[HSE06-D3(BJ)//r2SCAN+rVV10 with a CCSD(T) cluster correction] Si(110), with one H on each top Si atom, etch step (*Si)(*SiH)2Si(OH) + HF(g) → (*Si)(*SiH)SiF(OH) + *SiH2 (HF breaking the Si-Si chain bond), 1.25 nm² cell (remark: not checked against measurements): reactant adsorption energy (negative if bound) = -0.39 eV, relative energy of the product (separated reactants = 0) = -0.20 eV
[rev-vdW-DF2//r2SCAN+rVV10] α-cristobalite SiO2(101) with 4.9 single silanols per nm², reaction O-Sn(NMe2)3* + NH2 → O-Sn(NMe2)2(NMeCH2)* + NH3 (hydrogen abstraction by a radical; following O-H* + Sn(NMe2)4 → O-Sn(NMe2)3* + HNMe2; the grafted Sn is bonded to one O of the surface), 1.63 nm² cell (remark: not checked against measurements): adsorption energy before reaction (negative if bound) = -0.28 eV, reaction energy from separated reactants to separated products = -0.93 eV, reaction energy to the adsorbed product state, referenced to the separated reactants, before desorption = -1.42 eV, desorption energy of the gaseous product = 0.50 eV